Computed values

formula	space group	case	method	remark	result	experiment
Ba4Sr2Se3Te3	P-1	-	PBEsol	-	static k value 13	-
MoSi<sub>2</sub>Ti<sub>3</sub>	Fmm2	uniaxial strain ε = +2% along [010]	rVV10	-	DOS within ~0.2 eV of E<sub>F</sub> 0.817 states/eV per atom; strain energy 4.928 meV atom⁻¹; uniaxial stress (tension positive) 5.273 GPa	-
CCaFLiO<sub>3</sub>	P-6m2	-	HSE06	-	computed E<sub>g</sub> 5.6 eV	-
Cu<sub>5</sub>NiPt<sub>2</sub>	I4/mmm	-	EAM (force field)	-	Hill shear modulus 55.79 GPa; aggregate Young's modulus Y (VRH) 151.1 GPa; ω<sub>max</sub>(Γ) of the simulation cell 283.4 1/cm; ΔE<sub>mix</sub> vs. Pm-3m PtNi<sub>3</sub> and Pm-3m PtCu<sub>3</sub> 2.342 meV atom⁻¹; Poisson's ratio (Voigt–Reuss–Hill average) 0.354; v<sub>L</sub> (polycrystal) 4.268 km s⁻¹	-
AsBaBiO<sub>6</sub>	P312	-	MACE-MPA-0 (machine-learned potential)	-	average volume per atom 16 Å³ per atom	-
Mo<sub>3</sub>Ti	P4/nmm	-	HSE06	-	computed E<sub>g</sub> 0.0 eV	-
Ag<sub>3</sub>BrF<sub>4</sub>Na<sub>2</sub>	Cm	-	HSE06	doubtful: the cell and its end members may not have kept one structure	ΔE<sub>mix</sub> vs. I4/m Ag<sub>5</sub>F<sub>4</sub>Br and I4/m Na<sub>5</sub>F<sub>4</sub>Br -2.750 meV atom⁻¹	-
GeSi<sub>3</sub>	P3m1	-	MVS	-	computed E<sub>g</sub> 0.7 eV	-
Ta3In	P4/mmm	+1.2% biaxial strain in the (100) plane	PBEsol	-	computed E<sub>g</sub> 0.0 eV	-
Al<sub>2</sub>C<sub>4</sub>Mo<sub>3</sub>W<sub>3</sub>	P-3m1	-	HISS	-	DOS within ~0.4 eV of E<sub>F</sub> 0.542 states/eV per atom	-
Mg3AlB8	P6/mmm	-	PBEsol	-	average volume per atom 9 Å³ per atom	-
AlH<sub>6</sub>K<sub>2</sub>Li	Fm-3m	biaxially strained by +1.6% in the (001) plane	WC	-	average volume per atom 12 Å³ per atom	-
CdSnO3	Cmcm	-	PBEsol	-	hole effective mass (harmonic mean over directions) 2.725 mₑ	-
Sb<sub>2</sub>Se<sub>2</sub>Te	R-3m	-	HSE12s+SOC	-	computed minimum direct energy gap 0.461 eV	-
orthorhombic perovskite lanthanum yttrium oxide	-	under 3 GPa	PBEsol	-	frequency of the lowest Γ-point optical mode (negative values denote imaginary frequencies) 65.25 1/cm; orientationally averaged electronic relative permittivity ε<sub>r</sub>,∞ 4.672; zero-frequency electronic refractive index (directional average) 2.162	-
AsCa<sub>4</sub>OSb	I4mm	biaxially strained by -0.8% in the (100) plane	PBEsol	-	frequency of the lowest Γ-point optical mode (negative values denote imaginary frequencies) 88.85 1/cm	-
rocksalt magnesium selenide	-	(001)-plane biaxial strain: -3%, cell clamped out of plane	r²SCAN	-	strain energy 21.13 meV atom⁻¹; average in-plane stress (tensile positive) -5.974 GPa	-
GeHfIrLi	F-43m	-	r²SCAN	-	crystal density 12.49 g/cm^3; avg. NN distance r<sub>NN</sub> 2.689 Å; length of lattice vector a 6.210 Å; avg. NN distance at the Ge site (8 neighbors) 2.689 Å	-
CrIrRu<sub>5</sub>Ti	Amm2	-	HSE06	without LO-TO splitting	highest-frequency Γ mode without LO–TO splitting 240 1/cm	-
AsBiSb<sub>2</sub>Sc<sub>4</sub>	P2/m	biaxially strained by -1.2% in the (001) plane	PET-OMAD-S (machine-learned potential)	-	frequency of the lowest Γ-point optical mode (negative values denote imaginary frequencies) 60.63 1/cm	-
CoPt<sub>8</sub>	I4/mmm	biaxially strained by +1.5% in the (001) plane	PBEsol	-	magnetic moment 0.4 μB/atom	-
B<sub>8</sub>CaNb<sub>2</sub>Zr	Immm	-	HSE06	-	computed E<sub>g</sub> 0.0 eV	-
Li2GeS3	Cc	-	evGW0@r2SCAN	-	computed E<sub>g</sub> 4.7 eV	-
Au<sub>2</sub>HfTi	P4mm	-	r²SCAN	-	resistivity ρ at 300 K 18 uOhm cm	-
Mn2GaC	C2/m	-	LDA	-	computed E<sub>g</sub> 0.0 eV	-
MgO (magnesium oxide)	-	uniaxial strain ε = -1% along [001]	LAK	-	strain energy 0.880 meV atom⁻¹; uniaxial stress (tension positive) -2.864 GPa	-
fluorite CdF2	Fm-3m	-	HISS+SOC	-	computed E<sub>g</sub> 6.4 eV	band gap 8.0 eV (approximate value)
In3BN2P2	P3m1	-	PBEsol	without LO-TO splitting	highest-frequency Γ mode without LO–TO splitting 908 1/cm	-
AuCs<sub>5</sub>I<sub>4</sub>	I4/mmm	-	r²SCAN	-	enthalpy of formation -1.6 eV per atom	-
AuSbSn	P3m1	under 1.5 GPa	PET-MAD-S 1.6 (machine-learned potential)	doubtful: it relaxed to a cell whose proportions differ from the given one's by over 8%	frequency of the lowest Γ-point optical mode (negative values denote imaginary frequencies) 78.70 1/cm	-
Pt (platinum)	-	biaxially strained by +1.5% in the (111) plane	GFN1-xTB (tight binding)	-	strain energy -3.624 meV atom⁻¹; average in-plane stress (tensile positive) -0.906 GPa	-
BiCsKRb	F-43m	-	PET-MAD-S 1.6+D3(BJ) (machine-learned potential)	-	enthalpy of formation -0.6 eV per atom	-